First-principles data

At the DFT (PBEsol) level, a neutral arsenic vacancy (V_As) in KHgAs [P6_3/mmc, hexagonal] (24-atom cell) (remark: doubtful) shows a total magnetic moment per cell of 0.336 μB and a largest on-site spin moment of 0.019 μB.

At the DFT (PBEsol) level, a neutral tungsten antisite on the niobium site (W_Nb) in NbWCo4 [F-43m, cubic] (24-atom cell) (remark: doubtful) shows a total magnetic moment per cell of 2.548 μB.

According to rev-vdW-DF2, a neutral hafnium vacancy (V_Hf) in ordered Hf0.25Zr0.75O2 [P-4m2, tetragonal] (48-atom cell) has a total magnetic moment per cell of 4.001 μB and a largest on-site spin moment of 0.536 μB.

According to DFT-LDA, a neutral N vacancy (site 1 of 3) in GaAl5N6 [P31m] (36-atom cell) (remark: doubtful: the moment doesn't fit the electron count, so bands are partly filled on this k-mesh) has a total magnetic moment per cell of 0.556 μB and a largest on-site spin moment of 0.136 μB.

At the DFT (PBE) level, a neutral nitrogen vacancy (V_N) (site 2 of 6) in InGa2Al3N6 [Cm, monoclinic] (36-atom cell) shows a total magnetic moment per cell of 1 μB and a largest on-site spin moment of 0.171 μB.

At the WC level, a neutral Cd vacancy (site 2 of 3) in Cd3Be3S5Se [P3m1] (36-atom cell) (remark: doubtful: the moment doesn't fit the electron count, so bands are partly filled on this k-mesh) shows a total magnetic moment per cell of 0.823 μB and a largest on-site spin moment of 0.163 μB.

At the DFT (PBEsol) level, oxygen-site phosphorus (P_O) (site 1 of 3) in a sheet of molybdic anhydride (4.17% P) shows a total magnetic moment per cell of 1 μB and a largest on-site spin moment of 0.280 μB.

According to DFT (PBE), a neutral Cu interstitial in LaYTa2O8 [C2] (24-atom cell) has a total magnetic moment per cell of 1 μB and a largest on-site spin moment of 0.060 μB.